DFT results

With r²SCAN, we obtain for Ge6 La4 Zn5 in Cmc2₁ a 5d-projected local density of states at the Fermi level per eV per lanthanum atom of 0.11, a 4f-projected local density of states at the Fermi level per eV per lanthanum atom of 0.042, a 3d-projected local density of states at the Fermi level per eV per zinc atom of 0.004, a 4s-projected local density of states at the Fermi level per eV per germanium atom of 0.006 and a 4p-projected local density of states at the Fermi level per eV per germanium atom of 0.10.

Calculations on V2Ni2Rh in C2/m with r²SCAN yield a 3d-projected local density of states at the Fermi level per eV per vanadium atom of 0.96, a 3d-projected local density of states at the Fermi level per eV per nickel atom of 0.52 and a 4d-projected local density of states at the Fermi level per eV per rhodium atom of 0.46.

With r²SCAN, we obtain for ordered Hf₀.₅Ti₀.₅Al in P4/mmm a 5d-projected local density of states at the Fermi level per eV per hafnium atom of 0.88, a 3d-projected local density of states at the Fermi level per eV per titanium atom of 1.44 and a 3p-projected local density of states at the Fermi level per eV per aluminum atom of 0.22.

With r²SCAN, we obtain for Co2 Cr1 Mo1 in P4/mmm a 4d-projected local density of states at the Fermi level per eV per molybdenum atom of 0.47, a 3d-projected local density of states at the Fermi level per eV per chromium atom of 0.88 and a 3d-projected local density of states at the Fermi level per eV per cobalt atom of 0.46.

With r²SCAN, we obtain for Ir1 Zn4 Zr5 in P4/mmm a 4d-projected local density of states at the Fermi level per eV per zirconium atom of 0.57, a 5d-projected local density of states at the Fermi level per eV per iridium atom of 0.54 and a 3d-projected local density of states at the Fermi level per eV per zinc atom of 0.008.

Calculations on Cu1 Ga5 Zr1 in P4/mmm with r²SCAN yield a 4d-projected local density of states at the Fermi level per eV per zirconium atom of 0.58, a 3d-projected local density of states at the Fermi level per eV per copper atom of 0.12, a 4s-projected local density of states at the Fermi level per eV per gallium atom of 0.10 and a 4p-projected local density of states at the Fermi level per eV per gallium atom of 0.22.

With r²SCAN, we obtain for Au2 Ga1 Mg1 Sr1 in I4̄m2 a 4d-projected local density of states at the Fermi level per eV per strontium atom of 0.69, a 5d-projected local density of states at the Fermi level per eV per gold atom of 0.083, a 4s-projected local density of states at the Fermi level per eV per gallium atom of 0.070 and a 4p-projected local density of states at the Fermi level per eV per gallium atom of 0.76.

Calculations on Ga1 Mn1 Pt14 in Amm2 with r²SCAN yield a 3d-projected local density of states at the Fermi level per eV per manganese atom of 0.22, a 5d-projected local density of states at the Fermi level per eV per platinum atom of 0.95, a 4s-projected local density of states at the Fermi level per eV per gallium atom of 0.086 and a 4p-projected local density of states at the Fermi level per eV per gallium atom of 0.15.